Computed values

1. thermal-mode ALD Ir on Ir(111) (precursor: Ir(CH2CHCH2)3, co-reactant: O3), doses: 10 Pa for 2 s then 100 Pa for 10 s, with 5 s purges: a mean-field microkinetic model on rev-vdW-DF2 (worse than guessing on published processes) (remark: this model missed its lab check; the precursor already loosens a ligand as it lands; the model has no sink for the precursor's carbon, so any that stays limits growth; saturation is unsure, as dense layers rebuild the surface; self-limited growth, with solid IrO2 favoured) net Ir gain per ALD cycle at a substrate temperature of 100 °C 0.49 atoms/nm²